Relaxed structures from a DFT study of Ru(EtCp)2 adsorbed on hydroxylated wurtzite ZnO(10-10), with 3.0 terminal OH, 3.0 bridging OH and 3.0 H2O per nm²

They can include metastable forms and reference structures, such as a clean host or a free molecule. Learned potentials proposed many of the starting structures, and made any amorphous part.

A slab (C14H50O80RuZn64), relaxed in r2SCAN+rVV10 with the first 88 atoms held:
209
Lattice="12.9027 0 0 0 10.3924 0 0 0 38" pbc="T T F"
H 1.854 4.167 5.003
H 8.318 4.17 5.008
H 1.847 9.373 5
H 8.319 9.37 5.009
H 6.069 4.037 5.57
H 12.515 4.037 5.569
H 6.075 9.238 5.571
H 12.517 9.236 5.568
O 1.286 4.003 5.761
O 5.088 4.026 5.765
O 7.744 4.007 5.762
O 11.533 4.026 5.764
O 1.282 9.206 5.76
O 5.092 9.226 5.764
O 7.747 9.205 5.763
O 11.533 9.224 5.76
H 4.942 3.122 6.176
H 11.389 3.121 6.174
H 4.946 8.321 6.171
H 11.388 8.32 6.169
H 1.544 2.453 6.562
H 7.999 2.456 6.565
H 1.546 7.647 6.561
H 8.002 7.651 6.565
O 4.84 1.925 7.349
O 11.291 1.925 7.347
Zn 1.596 5.087 7.326
Zn 8.048 5.091 7.327
O 4.841 7.121 7.347
O 11.292 7.121 7.347
Zn 1.595 10.286 7.326
Zn 8.048 10.287 7.33
Zn 4.858 0.016 7.388
Zn 11.307 0.016 7.384
O 1.598 1.899 7.387
O 8.049 1.902 7.389
Zn 4.857 5.213 7.388
Zn 11.308 5.212 7.388
O 1.599 7.095 7.386
O 8.051 7.097 7.39
Zn 3.285 2.573 8.286
Zn 6.37 2.577 8.334
Zn 9.738 2.574 8.288
Zn 12.822 2.575 8.333
O 3.223 4.545 8.29
O 9.675 4.546 8.292
Zn 3.287 7.769 8.285
Zn 6.372 7.772 8.333
Zn 9.739 7.77 8.288
Zn 12.823 7.772 8.332
O 3.223 9.742 8.289
O 9.676 9.742 8.292
O 0.008 4.541 8.365
O 6.46 4.542 8.366
O 0.007 9.737 8.365
O 6.46 9.737 8.367
O 3.217 1.942 10.145
O 9.669 1.943 10.146
O 3.217 7.139 10.144
O 9.669 7.139 10.147
O 0 1.941 10.18
O 6.451 1.942 10.181
Zn 0.002 5.164 10.217
Zn 3.221 5.161 10.169
Zn 6.453 5.164 10.218
Zn 9.673 5.161 10.171
O 0 7.138 10.18
O 6.451 7.138 10.181
Zn 0.001 10.359 10.217
Zn 3.221 10.357 10.169
Zn 6.452 10.36 10.218
Zn 9.673 10.357 10.171
Zn 1.617 2.58 11.08
Zn 4.825 2.575 11.082
Zn 8.068 2.58 11.08
Zn 11.278 2.576 11.082
O 1.624 4.546 11.136
O 4.824 4.545 11.131
O 8.075 4.546 11.136
O 11.277 4.545 11.132
Zn 1.617 7.777 11.079
Zn 4.826 7.771 11.081
Zn 8.068 7.777 11.08
Zn 11.279 7.772 11.082
O 1.623 9.742 11.136
O 4.824 9.74 11.131
O 8.075 9.743 11.136
O 11.276 9.74 11.132
O 1.594 1.962 12.953
O 4.839 1.958 12.956
O 8.051 1.963 12.952
O 11.297 1.959 12.958
Zn 1.607 5.189 12.99
Zn 4.841 5.184 12.981
Zn 8.06 5.191 12.987
Zn 11.295 5.186 12.983
O 1.594 7.159 12.954
O 4.839 7.156 12.954
O 8.05 7.159 12.95
O 11.298 7.158 12.959
Zn 1.605 10.386 12.991
Zn 4.835 10.379 12.984
Zn 8.059 10.387 12.988
Zn 11.297 10.379 12.985
Zn -0.001 2.578 13.926
Zn 3.214 2.58 13.88
Zn 6.447 2.579 13.911
Zn 9.671 2.582 13.874
O 0 4.557 13.928
O 3.224 4.553 13.894
O 6.454 4.556 13.921
O 9.674 4.555 13.898
Zn -0.001 7.776 13.927
Zn 3.214 7.78 13.877
Zn 6.446 7.778 13.907
Zn 9.669 7.782 13.871
O 0.002 9.755 13.939
O 3.218 9.753 13.907
O 6.452 9.755 13.923
O 9.674 9.755 13.902
Zn 9.751 -0.001 15.745
O 3.206 1.952 15.725
O 9.663 1.964 15.725
Zn 3.311 5.194 15.737
Zn 9.747 5.193 15.739
O 3.211 7.158 15.722
O 9.656 7.158 15.719
O 6.444 1.963 15.788
O 12.898 1.966 15.806
Zn 6.382 5.185 15.778
Zn 12.839 5.186 15.786
O 6.442 7.157 15.779
O 12.896 7.161 15.809
Zn 3.292 10.381 15.758
Zn 6.377 10.384 15.781
Zn 12.839 10.386 15.801
Zn 4.81 2.626 16.696
Zn 11.267 2.637 16.712
O 1.628 4.508 16.662
O 4.837 4.535 16.729
O 8.07 4.515 16.687
O 11.279 4.548 16.734
Zn 8.062 7.706 16.744
Zn 4.816 7.826 16.697
Zn 11.259 7.832 16.703
O 1.615 9.701 16.711
O 4.833 9.735 16.734
O 8.069 9.713 16.686
O 11.279 9.74 16.739
Zn 1.624 2.51 16.782
Zn 8.068 2.509 16.752
Zn 1.622 7.698 16.78
H 1.72 5.093 17.47
H 8.107 5.069 17.511
H 1.666 10.261 17.535
H 8.112 10.262 17.512
H 4.741 0.545 17.916
H 11.156 0.532 17.893
H 4.784 5.741 17.908
H 11.106 5.736 17.878
O 1.946 1.397 18.321
O 4.584 1.448 18.324
O 8.361 1.433 18.327
O 11.001 1.434 18.311
O 2.019 6.559 18.276
O 4.625 6.64 18.322
O 8.33 6.625 18.321
O 10.957 6.636 18.301
H 3.592 1.448 18.497
H 10.014 1.445 18.494
H 3.628 6.628 18.48
H 9.97 6.655 18.484
H 12.817 4.726 18.809
H 1.447 1.636 19.109
H 7.782 1.599 19.076
H 1.503 6.56 19.096
H 7.738 6.792 19.06
H 0.651 8.499 19.395
H 2.483 4.207 19.55
C 0.244 4.311 19.75
H 12.507 0.306 19.974
H 11.914 8.264 19.97
C 1.594 4.029 20.137
H 10.48 4.831 20.158
H 10.417 3.081 20.262
C 0.01 8.58 20.279
C 12.273 3.924 20.816
C 10.778 3.98 20.777
C 12.891 10.036 20.752
H 2.725 7.615 21.029
H 0.991 10.369 21.03
C 1.559 3.458 21.446
C 0.512 7.678 21.364
Ru 0.755 5.478 21.529
H 12.252 10.148 21.63
C 1.879 7.359 21.651
C 0.193 3.399 21.863
H 2.414 3.135 22.02
C 10.123 4.076 22.148
H 9.039 4.165 22.055
C 12.629 7.172 22.448
H 11.556 7.269 22.533
H 10.495 4.945 22.693
H 12.746 3.023 22.812
H 10.329 3.19 22.752
C 1.935 6.676 22.904
H 2.826 6.31 23.39
C 0.599 6.561 23.399
H 0.304 6.094 24.326

A slab (C14H50O80RuZn64), relaxed in r2SCAN+rVV10 with the first 88 atoms held:
209
Lattice="12.9027 0 0 0 10.3924 0 0 0 38" pbc="T T F"
H 1.854 4.167 5.003
H 8.318 4.17 5.008
H 1.847 9.373 5
H 8.319 9.37 5.009
H 6.069 4.037 5.57
H 12.515 4.037 5.569
H 6.075 9.238 5.571
H 12.517 9.236 5.568
O 1.286 4.003 5.761
O 5.088 4.026 5.765
O 7.744 4.007 5.762
O 11.533 4.026 5.764
O 1.282 9.206 5.76
O 5.092 9.226 5.764
O 7.747 9.205 5.763
O 11.533 9.224 5.76
H 4.942 3.122 6.176
H 11.389 3.121 6.174
H 4.946 8.321 6.171
H 11.388 8.32 6.169
H 1.544 2.453 6.562
H 7.999 2.456 6.565
H 1.546 7.647 6.561
H 8.002 7.651 6.565
O 4.84 1.925 7.349
O 11.291 1.925 7.347
Zn 1.596 5.087 7.326
Zn 8.048 5.091 7.327
O 4.841 7.121 7.347
O 11.292 7.121 7.347
Zn 1.595 10.286 7.326
Zn 8.048 10.287 7.33
Zn 4.858 0.016 7.388
Zn 11.307 0.016 7.384
O 1.598 1.899 7.387
O 8.049 1.902 7.389
Zn 4.857 5.213 7.388
Zn 11.308 5.212 7.388
O 1.599 7.095 7.386
O 8.051 7.097 7.39
Zn 3.285 2.573 8.286
Zn 6.37 2.577 8.334
Zn 9.738 2.574 8.288
Zn 12.822 2.575 8.333
O 3.223 4.545 8.29
O 9.675 4.546 8.292
Zn 3.287 7.769 8.285
Zn 6.372 7.772 8.333
Zn 9.739 7.77 8.288
Zn 12.823 7.772 8.332
O 3.223 9.742 8.289
O 9.676 9.742 8.292
O 0.008 4.541 8.365
O 6.46 4.542 8.366
O 0.007 9.737 8.365
O 6.46 9.737 8.367
O 3.217 1.942 10.145
O 9.669 1.943 10.146
O 3.217 7.139 10.144
O 9.669 7.139 10.147
O 0 1.941 10.18
O 6.451 1.942 10.181
Zn 0.002 5.164 10.217
Zn 3.221 5.161 10.169
Zn 6.453 5.164 10.218
Zn 9.673 5.161 10.171
O 0 7.138 10.18
O 6.451 7.138 10.181
Zn 0.001 10.359 10.217
Zn 3.221 10.357 10.169
Zn 6.452 10.36 10.218
Zn 9.673 10.357 10.171
Zn 1.617 2.58 11.08
Zn 4.825 2.575 11.082
Zn 8.068 2.58 11.08
Zn 11.278 2.576 11.082
O 1.624 4.546 11.136
O 4.824 4.545 11.131
O 8.075 4.546 11.136
O 11.277 4.545 11.132
Zn 1.617 7.777 11.079
Zn 4.826 7.771 11.081
Zn 8.068 7.777 11.08
Zn 11.279 7.772 11.082
O 1.623 9.742 11.136
O 4.824 9.74 11.131
O 8.075 9.743 11.136
O 11.276 9.74 11.132
O 8.048 1.963 12.947
O 1.594 1.963 12.955
O 4.835 1.96 12.954
O 11.302 1.963 12.961
Zn 1.606 5.19 12.99
Zn 4.833 5.184 12.984
Zn 8.056 5.194 12.986
Zn 11.3 5.184 12.985
O 1.594 7.159 12.953
O 4.838 7.156 12.956
O 8.05 7.162 12.953
O 11.298 7.156 12.959
Zn 1.607 10.386 12.99
Zn 4.838 10.38 12.981
Zn 8.057 10.388 12.985
Zn 11.296 10.383 12.983
Zn 0.003 2.578 13.936
Zn 3.213 2.585 13.88
Zn 6.444 2.585 13.9
Zn 9.668 2.59 13.863
O 0.004 4.556 13.938
O 3.217 4.558 13.91
O 6.45 4.562 13.923
O 9.672 4.561 13.895
Zn -0.001 7.777 13.926
Zn 3.212 7.777 13.882
Zn 6.446 7.775 13.912
Zn 9.671 7.78 13.874
O 0.001 9.757 13.933
O 3.222 9.75 13.899
O 6.452 9.752 13.919
O 9.672 9.752 13.892
Zn 3.31 -0.001 15.742
O 3.213 1.963 15.727
O 9.649 1.962 15.707
Zn 9.743 5.204 15.735
O 3.203 7.151 15.728
O 9.663 7.168 15.727
Zn 9.738 10.389 15.731
O 0.003 1.965 15.824
O 6.443 1.961 15.769
Zn 3.289 5.186 15.762
Zn 6.374 5.192 15.781
Zn 12.844 5.192 15.797
O 6.444 7.163 15.791
O 12.898 7.165 15.806
Zn 6.382 10.382 15.774
Zn 12.835 10.382 15.794
Zn 8.059 2.516 16.733
Zn 4.824 2.634 16.693
Zn 11.252 2.643 16.684
O 1.614 4.505 16.717
O 4.832 4.542 16.735
O 8.067 4.522 16.682
O 11.274 4.548 16.717
Zn 4.808 7.824 16.699
Zn 11.27 7.833 16.718
O 1.629 9.706 16.672
O 4.838 9.732 16.727
O 8.066 9.713 16.689
O 11.267 9.746 16.725
Zn 1.634 2.5 16.799
Zn 1.621 7.705 16.787
Zn 8.068 7.706 16.759
H 1.659 5.061 17.542
H 8.113 5.069 17.51
H 1.719 10.258 17.495
H 8.1 10.27 17.511
H 4.811 0.543 17.897
H 11.063 0.555 17.865
H 4.731 5.745 17.923
H 11.165 5.714 17.87
O 2.065 1.379 18.31
O 4.67 1.444 18.316
O 8.307 1.442 18.318
O 10.92 1.459 18.28
O 1.932 6.601 18.333
O 4.574 6.648 18.328
O 8.375 6.626 18.328
O 11.025 6.609 18.311
H 3.677 1.442 18.49
H 9.933 1.483 18.469
H 10.042 6.625 18.504
H 3.583 6.651 18.504
H 12.786 10.29 18.793
H 7.702 1.611 19.046
H 1.576 1.476 19.135
H 1.419 6.847 19.11
H 7.811 6.796 19.088
H 0.043 2.742 19.154
H 10.191 8.876 19.21
H 12.418 4.412 19.35
C 0.04 9.651 19.645
H 2.279 9.497 19.766
C 12.89 3.571 19.863
H 1.003 3.875 20.131
C 1.309 9.233 20.161
C 10.429 9.234 20.22
H 10.178 10.297 20.222
C 11.905 9.077 20.447
H 11.096 2.796 20.756
H 8.508 8.666 21.032
C 12.076 3.159 21.08
H 9.749 7.418 21.193
C 9.567 8.495 21.232
C 1.06 8.39 21.29
C 12.546 8.295 21.461
H 2.016 2.353 21.652
H 11.886 4.052 21.693
Ru 0.265 10.378 21.686
H 1.808 7.912 21.904
C 12.707 2.135 21.973
C 1.201 1.899 22.195
H 12.045 7.731 22.232
H 9.774 8.837 22.249
C 11.994 1.34 22.926
H 10.918 1.301 23.019
C 1.342 0.985 23.286
C 0.033 0.64 23.741
H 2.273 0.622 23.693
H 12.701 10.362 24.554
